Calculated properties

- TiSi2 [Fddd], free-standing 0.87 nm thick (111) film, with a the shortest axis and c the longest, 14 atomic layers, both faces Si-terminated and cut 0.28 Å above the next Si layer, with 4.4 F atoms/nm² adsorbed in an ordered layer on the top face, 300 K, current along [1-10]: RPBE on rescaled r²SCAN geometries (remark: not checked against measurements) ballistic conductance per width (Fermi level shifted by -0.2 eV) 3.61 G₀/nm, ballistic conductance per width (Fermi level shifted by -0.1 eV) 3.88 G₀/nm, ballistic conductance per width (Fermi level shifted by +0.1 eV) 3.57 G₀/nm, ballistic conductance per width (Fermi level shifted by +0.2 eV) 2.81 G₀/nm
- Al2Sc [Fd-3m], free-standing 1.16 nm thick (110) film, 9 atomic layers, both faces Al-terminated, 300 K, current along [001]: PBEsol on rescaled r²SCAN geometries (remark: not checked against measurements) ballistic conductance per width 5.49 G₀/nm, ballistic conductance per cross-sectional area 0.369 ×10¹⁵ S/m², ratio to the bulk's ballistic conductance per area 0.691, ratio to the bulk's conductivity (at the same constant relaxation time) 0.419
- NbP [I41md, no. 109], free-standing (100) slab, 0.67 nm thick,, 4 layers of atoms, upper face decorated with ordered nitrogen adatoms (2.6 nm⁻²), J ∥ [010], T = 300 K: PBEsol on rescaled r²SCAN geometries (remark: not checked against measurements; functionals differ widely on its moments) ballistic conductance per width 4.05 G₀/nm, ballistic conductance per cross-sectional area 0.472 ×10¹⁵ S/m², ratio to the bulk's ballistic conductance per area 7.33, ratio to the bulk's conductivity (at the same constant relaxation time) 3.14, ratio to the clean film's ballistic conductance (along the same crystal direction) 0.973
- TaAs [I41md], free-standing 1.17 nm thick (001) film, 8 atomic layers, unlike faces with the top one Ta-terminated, with 8.4 F atoms/nm² adsorbed in an ordered layer on the top face, 300 K, current along the less conductive in-plane <100> axis: PBEsol + non-self-consistent spin-orbit coupling on rescaled r²SCAN geometries (remark: not checked against measurements) ballistic conductance per width 4.18 G₀/nm, ballistic conductance per cross-sectional area 0.278 ×10¹⁵ S/m², ratio to the bulk's ballistic conductance per area 8.43, ratio to the bulk's conductivity (at the same constant relaxation time) 6.98
- NbAs [I41md, no. 109], free-standing (112) slab, 0.68 nm thick,, asymmetric slab of 6 atomic layers, ordered N adlayer of 3.2 atoms/nm² on the Nb-terminated top surface, T = 300 K, transport along [1-10]: RPBE on rescaled r²SCAN geometries (remark: not checked against measurements; functionals differ widely on its moments) ballistic conductance per width (Fermi level shifted by -0.2 eV) 1.20 G₀/nm, ballistic conductance per width (Fermi level shifted by -0.1 eV) 1.15 G₀/nm, ballistic conductance per width (Fermi level shifted by +0.1 eV) 1.62 G₀/nm, ballistic conductance per width (Fermi level shifted by +0.2 eV) 1.88 G₀/nm
- Os [P63/mmc, no. 194], free-standing (0001) slab, 1.08 nm thick,, 5 layers of atoms, upper face decorated with ordered oxygen adatoms (7.7 nm⁻²), J ∥ [1-100], T = 300 K: PBEsol on rescaled r²SCAN geometries (remark: not checked against measurements) ballistic conductance per width 16.7 G₀/nm, ballistic conductance per cross-sectional area 1.20 ×10¹⁵ S/m², ratio to the bulk's ballistic conductance per area 1.06, ratio to the bulk's conductivity (at the same constant relaxation time) 0.749, ratio to the clean film's ballistic conductance (along the same crystal direction) 0.761
- CuAl2 [I4/mcm], free-standing 0.8 nm thick (100) film, 8 atomic layers, both faces Al-terminated and cut 1.09 Å above the next Al layer, with 3.5 H atoms/nm² adsorbed in an ordered layer on the top face, 300 K, current along [010]: RPBE on rescaled r²SCAN geometries (remark: not checked against measurements) ballistic conductance per width 7.45 G₀/nm, ballistic conductance per cross-sectional area 0.708 ×10¹⁵ S/m², ratio to the bulk's ballistic conductance per area 0.750, ratio to the bulk's conductivity (at the same constant relaxation time) 0.570, ratio to the clean film's ballistic conductance (along the same crystal direction) 0.962
- RuAl [Pm-3m, no. 221], free-standing (110) slab, 4.01 nm thick,, conduction along [1-10] at 300 K, 19 atomic planes thick: r²SCAN (remark: not checked against measurements; a slightly lower magnetic state may exist) ballistic conductance per width 51.2 G₀/nm, ballistic conductance per cross-sectional area 0.990 ×10¹⁵ S/m², ratio to the bulk's ballistic conductance per area 0.727, ratio to the bulk's conductivity (at the same constant relaxation time) 0.592